Computed values

At the r²SCAN level, the (100) face of BaIrSi (space group Cmce, No. 64) shows a surface energy γ of 0.5 J m⁻².